[DD-r2SCANH] trigonal Ba₃Fe₃Si₂TaO₁₄ [P321] (remark: not the ground state): theoretical widest band gap in the vicinity of the Fermi level = 4.974 eV, theoretical electronic gap between occupied and empty levels = 4.974 eV, max. atomic spin moment m_s = 4.065 Bohr magnetons
[r2SCAN] orthorhombic dicalcium manganate [Pbam], (010)-oriented surface, t_film = 9.2 Å: electron affinity = 2.89 eV
[SOGGA] monoclinic Pd₇Ni₅ intermetallic [C2/m], (100)-oriented surface, t_film = 10.9 Å: net spin moment = 0.51 Bohr magnetons per atom
[PBEsol] NbS₂Br₂, Te dopant on a Br site in a sheet, 1 of 12 replaced: VBM depth below vacuum = 5.36 eV
[HISS] trigonal Sn₂PtSe₆ (tin platinum selenide) [P3̄1m]: theoretical widest band gap in the vicinity of the Fermi level = 1.734 eV, theoretical electronic gap between occupied and empty levels = 1.734 eV
[PET-MAD-S 1.6 (machine-learned potential)] La2AgSi [P21/m] (remark: without LO-TO splitting): highest Γ-point phonon frequency = 200 cm⁻¹
[HSE06] orthorhombic ScIrGa₂ intermetallic [Cmcm] (remark: doubtful: it includes the strain energy of another functional's geometry): enthalpy of formation = -0.85 eV per atom
[HSE12s] tetragonal CrZn₄ intermetallic [I4/m], (110)-oriented surface, t_film = 8.4 Å (remark: doubtful: it includes the strain energy of another functional's geometry): surface energy γ = 0.94 J m⁻²